compound & space group & system & method & remark & result \\
\hline
Ge$_{0.743}$Pb$_{0.257}$Te & No. 160 & chemically disordered alloy & hybrid DFT (HSE06) & - & gaps to the conduction edge at other points (near k = (0.37, 0, 0.44)) 1.18 eV; gaps to the conduction edge at other points (zone-boundary point k = (0, 0, 1.5)) 1.31 eV \\
yttrium titanium germanide (YTiGe) & No. 129 & (001)-oriented surface, top layer Y, then Ge & DFT (r2SCAN) & - & outer atoms move out from slab middle (Y) -0.09 Å \\
beta-silicon nitride & No. 176 & Si–vacancy complex (Si$_{\mathrm{N}}$–V$_{\mathrm{N}}$) & DFT (r2SCAN) & - & binding energy (positive if they attract) (Si_N(+2) + v_N(+1) → Si_N–v_N(+3)) -0.18 eV; binding energy (positive if they attract) (Si_N(+1) + v_N(+1) → Si_N–v_N(+2)) -0.05 eV; binding energy (positive if they attract) (Si_N(+1) + v_N(0) → Si_N–v_N(+1)) 1.20 eV; binding energy (positive if they attract) (Si_N(+1) + v_N(-1) → Si_N–v_N(0)) 2.37 eV; binding energy (positive if they attract) (Si_N(-1) + v_N(-1) → Si_N–v_N(-2)) 1.56 eV; binding energy (positive if they attract) (Si_N(-1) + v_N(-2) → Si_N–v_N(-3)) 1.16 eV \\
niobium phosphide (Nb$_{3}$P) & No. 86 & (001)-oriented surface, top layer Nb (out of NbP), then P (out of NbP) and 2 Nb & DFT (r2SCAN) & - & outer atoms move out from slab middle (Nb) -0.32 Å \\
gadolinium ruthenium oxide (Gd$_{4}$Ru$_{6}$O$_{19}$) & No. 197 & (211)-oriented surface, top layer O (out of 3 O), then O and, on the other side, top layer O, then RuO, 2 O (out of 3 O) and O & DFT (r2SCAN) & - & mean surface energy 1.34 J/m²; mean tensile surface stress averaged over directions 0.5 N/m \\
orthorhombic indium vanadate & - & Sn substitutional on In & r²SCAN with HSE06 band edges & - & unpaired electrons (charge +1) 0.00; unpaired electrons (charge 0) 1; unpaired electrons (charge -1) 0.00 \\
RhSbSe & P213 & Se vacancy, in the growth that favours it most & r²SCAN with HSE06 band edges & - & formation energy with Fermi level in mid gap 2.38 eV \\
defect chalcopyrite manganese thiogallate & - & - & DFT (r2SCAN) & - & magnetic moment 0.00 μB/atom \\
V$_{3}$SiC & No. 62 & (100)-oriented surface, top layer V (out of VC), then V, C (out of VC) and Si & DFT (r2SCAN) & - & outer atoms move out from slab middle (V) 0.16 Å \\
Sr2BN2Cl & Pnma & neutral Sr vacancy, site 4c at 0.17 0.25 0.56, Sr-rich & DFT (r2SCAN) & - & unrelaxed formation energy 7.47 eV; change of net moment 2 μB \\
gold phosphide (AuP$_{10}$) & No. 2 & (100)-oriented surface, top layer 2 P, then 2 P and AuP, from the bulk band edges & hybrid DFT (HSE06) & - & ionization potential 5.18 eV \\
barium dititanate (BaTi$_{2}$O$_{5}$) & No. 62 & Ti vacancy, Wyckoff 4c, x = 0.15, y = 0.25, z = 0.59 & r²SCAN with HSE06 band edges & further charges may be stable & unpaired electrons (charge -3) 1; unpaired electrons (charge -4) 0.00 \\
scandium rhodium silicide (ScRhSi$_{2}$) & No. 62 & (101)-oriented surface, top layer Sc, then Si & DFT (r2SCAN) & - & outer atoms move out from slab middle (Sc) -0.07 Å \\
ilmenite magnesium metastannate & - & Mg self-interstitial, growth conditions most conducive to defect formation & r²SCAN with HSE06 band edges & further charges may be stable & formation energy with Fermi level at valence band top (charge +2) -3.73 eV \\
Rb2CuBr3 & Pnma & (100) surface, ending in Rb over Br and Br, from the bulk band edges & r²SCAN+rVV10 & - & electron affinity 1.32 eV \\
Ge3O4 & P42/mbc & C on O's site, site 8h at 0.1 0.62 0 & r²SCAN with HSE06 band edges & further charges may be stable & transition level above valence band (-1/-2) 1.60 eV; transition level below conduction band (-1/-2) 1.58 eV \\
MgZn2Se3 & Cc & Fe on Mg's site, in the growth that favours it most & r²SCAN with HSE06 band edges & - & formation energy with Fermi level in mid gap 0.33 eV \\
Ca$_{4}$Ir$_{0.5}$Pt$_{0.5}$O$_{6}$ & No. 167 & chemically disordered alloy & DFT (r2SCAN) & - & mixing energy 0.7 meV/atom; interaction parameter 0.030 eV per shared site; net spin moment 0.05 μB/atom; density 5.33 g/cm³; volume above Vegard's law 0.0 % \\
rubidium selenide (Rb$_{2}$Se$_{5}$) & No. 19 & (101)-oriented surface, top layer Se, then Se, Se and RbSe, from the bulk band edges & hybrid DFT (HSE06) & - & ionization potential 5.01 eV \\
gadolinium yttrium oxide (Gd$_{5}$Y$_{11}$O$_{24}$) & No. 1 & (001)-oriented surface, top layer O, then YO, O and Y$_{2}$O, from the bulk band edges & hybrid DFT (HSE06) & - & electron affinity 0.43 eV \\
CsCeSiS4 & Pnma & (110) surface, ending in S (out of 3 S) over Cs, 2 S (out of 3 S), Si, CeS, CeS, Si and 3 S & r²SCAN+rVV10 & - & theoretical gap at face 0.85 eV \\
Sb2S3 & C2/m & F on S's site, site 4i at 0.43 0 0.66, in the growth that favours it most & r²SCAN+rVV10 with HSE06 band edges & - & formation energy with Fermi level at valence band top (charge +1) -0.39 eV; formation energy with Fermi level at valence band top (charge -1) 2.41 eV \\
Ti$_{2}$Ga intermetallic & No. 194 & neutral Ti vacancy, lattice site 2a (0 0 0), μ_Ti at the Ti-rich limit & DFT (r2SCAN) & - & unrelaxed formation energy 2.01 eV; change of net moment -4.8 μB \\
rhombohedral yttrium oxyfluoride & No. 166 & Ru interstitial & hybrid DFT (HSE06) & - & emission width at 300 K (hole capture at charge +1) 0.77 eV \\
2H-CuInO2 & P63/mmc & O vacancy, in the growth that favours it most & r²SCAN with HSE06 band edges & further charges may be stable & formation energy with Fermi level at valence band top (charge 0) 2.51 eV \\
barium indium phosphide (Ba$_{2}$In$_{5}$P$_{5}$) & No. 62 & self-trapped hole (STH) & r²SCAN+rVV10 & no self-trapped carrier was found & trapping energy 0.00 eV \\
Rb$_{2}$TiSi$_{3}$O$_{9}$ & No. 176 & (10-10)-oriented surface, top layer a half-occupied layer of O, then O & DFT (r2SCAN) & - & surface energy 0.96 J/m2 \\
Mg2TaN3 & Cmc21 & (100) surface, ending in Mg over N & DFT (r2SCAN) & - & outer atoms move out from slab middle (Mg) -0.18 Å \\
BaCa2P2 & P-3m1 & (0001) surface, ending in Ca over P & r²SCAN+rVV10 & - & outer atoms move out from slab middle (Ca) 0.01 Å \\
CuAlS1.25Se0.75 & I-42d & random alloy & DFT (r2SCAN) & - & mean nearest neighbour distances (Cu–S) 2.31 Å; mean nearest neighbour distances (Cu–Se) 2.43 Å; mean nearest neighbour distances (Al–S) 2.28 Å; mean nearest neighbour distances (Al–Se) 2.38 Å \\
xenotime-type holmium arsenate & - & H interstitial, growth conditions most conducive to defect formation & r²SCAN with HSE06 band edges & - & formation energy with Fermi level at valence band top (charge +1) -2.18 eV; formation energy with Fermi level at valence band top (charge 0) 2.13 eV; formation energy with Fermi level at valence band top (charge -1) 6.04 eV \\
La$_{4}$SiO$_{8}$ & No. 62 & La vacancy, 4c site (0.22, 0.25, 0.03), most favorable growth conditions for this defect & r²SCAN with HSE06 band edges & - & formation energy with Fermi level in mid gap 0.50 eV \\